[LDA] PdZn5 (P-62m), neutral Va_Pd, calculated in a cell of 36 atoms: density of electronic states g(E) within roughly 0.4 eV on either side of the Fermi level = 0.259 states/eV per atom
[r2SCAN] PtSbAs(001) slab (P213), t_film = 15.6 Å: E_vac − EF = 5.06 eV
[r2SCAN] Hf2Zr5C7 (R-3m), neutral Va_C (site 2 of 4), calculated in a cell of 42 atoms: density of electronic states g(E) within roughly 0.4 eV on either side of the Fermi level = 0.147 states/eV per atom
[r2SCAN] MgCdZn2O4 (Cmmm), N substituting for O (next to 2 Cd, 2 Mg and 2 Zn), 1 in 16: total spin moment per cell = 1 Bohr magnetons, largest local magnetic moment (spin contribution) = 0.595 Bohr magnetons
[r²SCAN+D3(BJ)] Pt2Se3Te, neutral Va_Pt (next to 5 Se and 1 Te) in a sheet, calculated in a cell of 24 atoms: thickness between the outermost atoms = 8.227 Å
[HISS] molybdenum trioxide-II, Au_Mo, 1 of 8 replaced: calculated largest Eg near the Fermi energy = 2.558 eV, calculated highest occupied to lowest unoccupied eigenvalue gap = 2.558 eV, total spin moment per cell = 1 Bohr magnetons, largest local magnetic moment (spin contribution) = 0.912 Bohr magnetons [expt.: undoped MoO3 (α): band gap 3.0 eV (approximate, reported values vary from 2.7 to 3.2 eV)]
[PBEsol] Cd2Hg3Te5(100) slab (Imm2), t_film = 9.2 Å: electron affinity = 4.13 eV
[PBEsol] Ag2BiAlS4 (Pmn21): enthalpy of formation = -0.46 eV atom⁻¹
[MACE-MPA-0 (machine-learned potential)] Sc2PdCuAl4(110) slab (Amm2), t_film = 8.8 Å: surface energy σ = 1.64 J/m²
[r2SCAN] PtPdAuBi (F-43m), neutral Au vacancy, 32-atom cell: density of electronic states g(E) within roughly 0.4 eV on either side of the Fermi level = 0.386 states/eV per atom
[LDA] AgRu (R-3m), (11-20) surface, 5.4 Å film (remark: doubtful: it includes the strain energy of another functional's geometry): surface energy σ = 2.18 J/m²
[PBEsol] Mn3Ge(10-11) slab (P63/mmc), t_film = 6.0 Å (remark: doubtful): E_vac − EF = 4.05 eV
[r2SCAN] Zr2Fe3Si (P63/mmc): enthalpy of formation = -0.46 eV atom⁻¹
[PET-OMat-S (machine-learned potential)] PtSSe (P-3m1), Ga_Pt, 1 of 8 replaced (remark: doubtful: it includes the strain energy of another functional's geometry): substitution energy = 0.04 eV
[PET-MAD-S 1.6 (machine-learned potential)] BaScAuSe3 (P21/m), neutral Va_Ba, supercell size: 24 atoms, reference: pure elements: defect formation energy = 5.46 eV
[r2SCAN] rhombohedral praseodymium aluminate: total magnetic moment per atom = 0.40 μB per atom
[r2SCAN] Mg2Cu3Ge (R-3m), neutral Ge vacancy, 24-atom cell: density of electronic states g(E) within roughly 0.4 eV on either side of the Fermi level = 0.313 states/eV per atom
[r2SCAN] TaCo2Ni (I-4m2), (100) surface, 7.2 Å film (remark: doubtful): surface energy σ = 2.84 J/m²
[AM05] TiPdIn (P-62m) (remark: doubtful: it includes the strain energy of another functional's geometry): enthalpy of formation = -0.46 eV atom⁻¹
[HSE12s] AgPbI3 (Cmc21), two-dimensional crystal, 2-layer slab: calculated direct gap Eg,dir = 3.165 eV
[PBEsol] CmCl3(0001) slab (P63/m), t_film = 4.1 Å: surface energy σ = 0.11 J/m²
[HSE06] Cd3Hg2ZnS6 (P3m1): calculated largest Eg near the Fermi energy = 1.303 eV, calculated highest occupied to lowest unoccupied eigenvalue gap = 1.303 eV
[PBEsol] Ta2Ru3Co3 (P4mm), Pt substituting for Co (next to 4 Co, 4 Ru and 4 Ta), 1 in 12: substitution energy = -0.95 eV
[LDA] Nb6MnAl (Pm-3), Cr substituting for Mn, 1 in 4 (remark: doubtful: it includes the strain energy of another functional's geometry): substitution energy = 0.41 eV
[PBEsol] Tl2HgGeBr6 (R3), Pb_Tl (site 1 of 2), 1 of 6 replaced: unit-cell parameter a = 7.582 Å, unit cell dimension c = 19.91 Å, doped-site bond distance d_avg, averaged over the 6 nearest neighbours = 3.044 Å, ΔV/V (per-atom volumes) = 4.028 %
[PBEsol] Ru5Sn7 (I4mm), Si_Sn (site 3 of 3), 1 of 21 replaced: substitution energy = -0.12 eV
[PBEsol] Pd2Ag7 (P-31m), Au substituting for Ag (next to 10 Ag and 2 Pd), 1 in 21 (remark: doubtful): density of electronic states g(E) within roughly 0.4 eV on either side of the Fermi level = 0.356 states/eV per atom
[HSE06] PbAt2 (R-3m), two-dimensional crystal, 1-layer-thick film: calculated direct gap Eg,dir = 3.088 eV, reciprocal of the direction-averaged inverse hole effective mass = 0.929 mₑ
[SevenNet-0 (machine-learned potential)] Ti2ZnN (P63/mmc), Mo substituting for Ti, 1 in 16: substitution energy = 1.62 eV
[PBEsol] FeNi2GeO6 (R3), neutral Ge interstitial, 40-atom cell, from the pure elements (remark: doubtful): defect formation energy = 0.72 eV
[optB88-vdW] ScTiRh (P4/nmm), Fe substituting for Rh, 1 in 8: density of electronic states g(E) within roughly 0.4 eV on either side of the Fermi level = 1.042 states/eV per atom
[HSE06] InGaTe(11-20) slab (P3m1), t_film = 6.2 Å: calculated band gap Eg = 0.00 eV